DFT results

We ran SevenNet-0 (machine-learned potential) on Y2InGe in Amm2 and found that its arithmetic mean of the Voigt and Reuss shear moduli is 19.51 GPa, its Hill Young's modulus EH is 53.06 GPa, its Voigt-Reuss-Hill Poisson ratio ν_VRH is 0.360, its speed of sound (longitudinal, polycrystalline) is 3.894 km s⁻¹, its transverse acoustic velocity vT in polycrystalline form is 1.823 km s⁻¹ and its θD from elastic constants is 206.7 K.
When Cd2Ge2PAs3 in C2 is calculated with PET-OMAD-S (machine-learned potential), the arithmetic mean of the Voigt and Reuss shear moduli is 28.19 GPa, the Hill Young's modulus EH is 73.42 GPa, the Voigt-Reuss-Hill Poisson ratio ν_VRH is 0.302, the speed of sound (longitudinal, polycrystalline) is 4.306 km s⁻¹, the transverse acoustic velocity vT in polycrystalline form is 2.293 km s⁻¹ and the θD from elastic constants is 263.6 K.
When BaNbCuAs2 in I-4m2 is calculated with MACE-MPA-0 (machine-learned potential), the arithmetic mean of the Voigt and Reuss shear moduli is 34.15 GPa, the Hill Young's modulus EH is 88.43 GPa, the elastic tensor component C11 is 113.8 GPa, the elastic tensor component C12 is 55.42 GPa, the elastic tensor component C13 is 50.58 GPa and the elastic tensor component C33 is 106.4 GPa.
We ran PET-OMat-S (machine-learned potential) on KYSeS in C2/m and found that its arithmetic mean of the Voigt and Reuss shear moduli is 21.50 GPa, its Hill Young's modulus EH is 54.20 GPa, its highest Γ-point phonon frequency of the simulation cell is 244.9 1/cm, its ΔH_mix relative to KYS2 (P-3m1) and KYSe2 (P-3m1) is 6.747 meV per atom, its Voigt-Reuss-Hill Poisson ratio ν_VRH is 0.260 and its speed of sound (longitudinal, polycrystalline) is 4.343 km s⁻¹.
We ran PET-OMat-S (machine-learned potential) on MoRu4Co in R3 and found that its arithmetic mean of the Voigt and Reuss shear moduli is 140.0 GPa, its Hill Young's modulus EH is 359.0 GPa, its elastic tensor component C11 is 461.7 GPa, its elastic tensor component C12 is 181.9 GPa, its elastic tensor component C13 is 171.6 GPa and its elastic tensor component C33 is 498.9 GPa.
When ordered Cd0.2Hg0.2Zn0.6Te in R3m is calculated with Stillinger-Weber (force field), the arithmetic mean of the Voigt and Reuss shear moduli is 19.12 GPa, the Hill Young's modulus EH is 50.77 GPa, the elastic tensor component C11 is 81.76 GPa, the elastic tensor component C12 is 38.47 GPa, the elastic tensor component C13 is 32.48 GPa and the elastic tensor component C33 is 73.04 GPa.
When Ba4Zn3HgAs4 in P1 is calculated with MACE-MPA-0 (machine-learned potential), the arithmetic mean of the Voigt and Reuss shear moduli is 14.44 GPa, the Hill Young's modulus EH is 38.07 GPa, the Voigt-Reuss-Hill Poisson ratio ν_VRH is 0.319, the speed of sound (longitudinal, polycrystalline) is 3.067 km s⁻¹, the transverse acoustic velocity vT in polycrystalline form is 1.583 km s⁻¹ and the θD from elastic constants is 170.0 K.
When Pd5AlGe in P4/mmm is calculated with MACE-MPA-0 (machine-learned potential), the arithmetic mean of the Voigt and Reuss shear moduli is 58.57 GPa, the Hill Young's modulus EH is 156.0 GPa, the elastic tensor component C11 is 211.9 GPa, the elastic tensor component C12 is 113.7 GPa, the elastic tensor component C13 is 132.6 GPa and the elastic tensor component C33 is 207.6 GPa.
When Cu2CdSiTeS3 in Cm is calculated with MACE-MPA-0+D3(BJ) (machine-learned potential), the arithmetic mean of the Voigt and Reuss shear moduli is 21.13 GPa, the Hill Young's modulus EH is 57.50 GPa, the highest Γ-point phonon frequency of the simulation cell is 460.7 1/cm, the ΔH_mix relative to Cu2CdSiS4 (I-42m) and Cu2CdSiTe4 (I-42m) is 33.60 meV per atom, the Voigt-Reuss-Hill Poisson ratio ν_VRH is 0.361 and the speed of sound (longitudinal, polycrystalline) is 4.449 km s⁻¹.
We ran SevenNet-l3i5+D3(BJ) (machine-learned potential) on ordered Si0.5Ge0.5S2 in P21 and found that its arithmetic mean of the Voigt and Reuss shear moduli is 10.83 GPa, its Hill Young's modulus EH is 27.09 GPa, its highest Γ-point phonon frequency of the simulation cell is 534.9 1/cm, its ΔH_mix relative to SiS2 (P21/c) and GeS2 (P21/c) is 4.679 meV per atom and its Voigt-Reuss-Hill Poisson ratio ν_VRH is 0.251.
We ran PBEsol on MgPb2SnS4 in P2/m and found that its arithmetic mean of the Voigt and Reuss shear moduli is 31.83 GPa, its Hill Young's modulus EH is 81.71 GPa, its highest Γ-point phonon frequency of the simulation cell is 242.3 1/cm, its Voigt-Reuss-Hill Poisson ratio ν_VRH is 0.284, its speed of sound (longitudinal, polycrystalline) is 4.140 km s⁻¹ and its transverse acoustic velocity vT in polycrystalline form is 2.275 km s⁻¹.
We ran BEEF-vdW on ordered Hf0.5Zr0.5IrAs in P-4m2 and found that its arithmetic mean of the Voigt and Reuss shear moduli is 56.45 GPa, its Hill Young's modulus EH is 150.8 GPa, its elastic tensor component C11 is 233.3 GPa, its elastic tensor component C12 is 102.8 GPa, its elastic tensor component C13 is 122.8 GPa and its elastic tensor component C33 is 213.8 GPa.
When CsRb2Ir3S6 in Cm is calculated with PET-MAD-S 1.6 (machine-learned potential), the arithmetic mean of the Voigt and Reuss shear moduli is 37.51 GPa, the Hill Young's modulus EH is 95.61 GPa, the highest Γ-point phonon frequency of the simulation cell is 338.7 1/cm, the ΔH_mix relative to CsIrS2 (R3m) and RbIrS2 (R3m) is 4.228 meV per atom, the Voigt-Reuss-Hill Poisson ratio ν_VRH is 0.274 and the speed of sound (longitudinal, polycrystalline) is 4.200 km s⁻¹.
We ran PBEsol on HfRuAl2 in F-43m and found that its arithmetic mean of the Voigt and Reuss shear moduli is 36.48 GPa, its Hill Young's modulus EH is 101.9 GPa, its elastic tensor component C11 is 170.4 GPa, its elastic tensor component C12 is 162.5 GPa, its elastic tensor component C44 is 103.3 GPa and its Voigt-Reuss-Hill Poisson ratio ν_VRH is 0.397.
When ordered Sr0.5Ca0.5ClBr in P-1 is calculated with PBEsol, the arithmetic mean of the Voigt and Reuss shear moduli is 11.08 GPa, the Hill Young's modulus EH is 28.77 GPa, the highest Γ-point phonon frequency of the simulation cell is 220.5 1/cm, the ΔH_mix relative to SrClBr (P21/m) and CaClBr (P21/m) is 3.610 meV per atom, the Voigt-Reuss-Hill Poisson ratio ν_VRH is 0.299 and the speed of sound (longitudinal, polycrystalline) is 3.390 km s⁻¹.
When ordered Ge0.4375Sn0.5625 in P3m1 is calculated with PBEsol, the arithmetic mean of the Voigt and Reuss shear moduli is 27.73 GPa, the Hill Young's modulus EH is 70.34 GPa, the elastic tensor component C11 is 89.49 GPa, the elastic tensor component C12 is 35.22 GPa, the elastic tensor component C13 is 24.10 GPa and the elastic tensor component C33 is 109.6 GPa.
We ran PBEsol on ordered InSb0.25P0.75 in P-43m and found that its arithmetic mean of the Voigt and Reuss shear moduli is 26.96 GPa, its Hill Young's modulus EH is 70.08 GPa, its highest Γ-point phonon frequency of the simulation cell is 296.4 1/cm, its ΔH_mix relative to InP (F-43m) and InSb (F-43m) is 41.34 meV per atom, its Voigt-Reuss-Hill Poisson ratio ν_VRH is 0.299 and its Vickers hardness (empirical model) is 4.071 GPa.
When PdRu7Si4 in I-42m is calculated with PET-OMat-S (machine-learned potential), the arithmetic mean of the Voigt and Reuss shear moduli is 39.84 GPa, the Hill Young's modulus EH is 112.4 GPa, the elastic tensor component C11 is 318.8 GPa, the elastic tensor component C12 is 157.1 GPa, the elastic tensor component C13 is 154.2 GPa and the elastic tensor component C33 is 321.9 GPa.
When RuTeSe in Pmn21 is calculated with PET-OMat-S (machine-learned potential), the arithmetic mean of the Voigt and Reuss shear moduli is 70.08 GPa, the Hill Young's modulus EH is 175.2 GPa, the Voigt-Reuss-Hill Poisson ratio ν_VRH is 0.250, the speed of sound (longitudinal, polycrystalline) is 5.100 km s⁻¹, the transverse acoustic velocity vT in polycrystalline form is 2.944 km s⁻¹ and the θD from elastic constants is 352.4 K.
When SrZrO2Te in P4mm is calculated with PET-OMAD-S (machine-learned potential), the arithmetic mean of the Voigt and Reuss shear moduli is 27.45 GPa, the Hill Young's modulus EH is 74.51 GPa, the elastic tensor component C11 is 166.8 GPa, the elastic tensor component C12 is 61.33 GPa, the elastic tensor component C13 is 66.58 GPa and the elastic tensor component C33 is 92.29 GPa.
When ordered Ga0.5Al0.5BP2 in Amm2 is calculated with MACE-MPA-0+D3(BJ) (machine-learned potential), the arithmetic mean of the Voigt and Reuss shear moduli is 46.99 GPa, the Hill Young's modulus EH is 121.2 GPa, the Voigt-Reuss-Hill Poisson ratio ν_VRH is 0.289, the Vickers hardness (empirical model) is 7.096 GPa, the speed of sound (longitudinal, polycrystalline) is 6.887 km s⁻¹ and the transverse acoustic velocity vT in polycrystalline form is 3.751 km s⁻¹.
When In2GaPAs2 in P3m1 is calculated with PBEsol, the arithmetic mean of the Voigt and Reuss shear moduli is 32.19 GPa, the Hill Young's modulus EH is 82.41 GPa, the elastic tensor component C11 is 110.0 GPa, the elastic tensor component C12 is 40.66 GPa, the elastic tensor component C13 is 34.62 GPa and the elastic tensor component C33 is 122.2 GPa.
When ordered TlCd0.5Zn0.5F3 in P4/mmm is calculated with SevenNet-0 (machine-learned potential), the arithmetic mean of the Voigt and Reuss shear moduli is 22.17 GPa, the Hill Young's modulus EH is 59.06 GPa, the elastic tensor component C11 is 96.97 GPa, the elastic tensor component C12 is 40.34 GPa, the elastic tensor component C13 is 39.00 GPa and the elastic tensor component C33 is 96.25 GPa.
When MgZn2Se3 in P3m1 is calculated with PET-OMAD-S (machine-learned potential), the arithmetic mean of the Voigt and Reuss shear moduli is 21.68 GPa, the Hill Young's modulus EH is 57.56 GPa, the elastic tensor component C11 is 90.60 GPa, the elastic tensor component C12 is 40.44 GPa, the elastic tensor component C13 is 34.82 GPa and the elastic tensor component C33 is 99.91 GPa.
We ran PET-OMAD-S (machine-learned potential) on AlBP2 in Cm and found that its arithmetic mean of the Voigt and Reuss shear moduli is 68.71 GPa, its Hill Young's modulus EH is 170.5 GPa, its highest Γ-point phonon frequency of the simulation cell is 690.6 1/cm, its ΔH_mix relative to BP (P63mc) and AlP (P63mc) is 241.8 meV per atom, its Voigt-Reuss-Hill Poisson ratio ν_VRH is 0.241 and its Vickers hardness (empirical model) is 10.38 GPa.
When ordered HgS0.25Te0.75 in Cm is calculated with PBEsol, the arithmetic mean of the Voigt and Reuss shear moduli is 13.85 GPa, the Hill Young's modulus EH is 37.67 GPa, the Voigt-Reuss-Hill Poisson ratio ν_VRH is 0.360, the speed of sound (longitudinal, polycrystalline) is 2.830 km s⁻¹, the transverse acoustic velocity vT in polycrystalline form is 1.325 km s⁻¹ and the θD from elastic constants is 139.8 K.
We ran PET-MAD-S 1.6 (machine-learned potential) on CdTl4Sb4Te in R3m and found that its arithmetic mean of the Voigt and Reuss shear moduli is 15.13 GPa, its Hill Young's modulus EH is 40.25 GPa, its elastic tensor component C11 is 65.32 GPa, its elastic tensor component C12 is 28.92 GPa, its elastic tensor component C13 is 24.96 GPa and its elastic tensor component C33 is 67.47 GPa.
We ran PET-OMat-S (machine-learned potential) on SrNiCuSi in P-6m2 and found that its arithmetic mean of the Voigt and Reuss shear moduli is 32.29 GPa, its Hill Young's modulus EH is 84.04 GPa, its elastic tensor component C11 is 168.9 GPa, its elastic tensor component C12 is 60.78 GPa, its elastic tensor component C13 is 26.66 GPa and its elastic tensor component C33 is 100.7 GPa.
When BeCdZn2Se4 in Cm is calculated with PET-MAD-S 1.6 (machine-learned potential), the arithmetic mean of the Voigt and Reuss shear moduli is 28.13 GPa, the Hill Young's modulus EH is 72.86 GPa, the Voigt-Reuss-Hill Poisson ratio ν_VRH is 0.295, the speed of sound (longitudinal, polycrystalline) is 4.312 km s⁻¹, the transverse acoustic velocity vT in polycrystalline form is 2.324 km s⁻¹ and the θD from elastic constants is 273.0 K.
When Na2CdSnSe2S2 in C2 is calculated with MACE-MPA-0 (machine-learned potential), the arithmetic mean of the Voigt and Reuss shear moduli is 8.12 GPa, the Hill Young's modulus EH is 22.13 GPa, the highest Γ-point phonon frequency of the simulation cell is 304.2 1/cm, the ΔH_mix relative to Na2CdSnS4 (I-4) and Na2CdSnSe4 (I-4) is 0.596 meV per atom, the Voigt-Reuss-Hill Poisson ratio ν_VRH is 0.363 and the speed of sound (longitudinal, polycrystalline) is 3.281 km s⁻¹.
When ordered PdIn0.5Al0.5 in P4/mmm is calculated with SevenNet-l3i5 (machine-learned potential), the arithmetic mean of the Voigt and Reuss shear moduli is 19.01 GPa, the Hill Young's modulus EH is 53.92 GPa, the elastic tensor component C11 is 124.5 GPa, the elastic tensor component C12 is 112.7 GPa, the elastic tensor component C13 is 93.67 GPa and the elastic tensor component C33 is 136.9 GPa.
We ran MACE-MPA-0 (machine-learned potential) on ZrV3Ru4 in P4/mmm and found that its arithmetic mean of the Voigt and Reuss shear moduli is 48.26 GPa, its Hill Young's modulus EH is 132.0 GPa, its elastic tensor component C11 is 290.5 GPa, its elastic tensor component C12 is 156.5 GPa, its elastic tensor component C13 is 148.7 GPa and its elastic tensor component C33 is 150.5 GPa.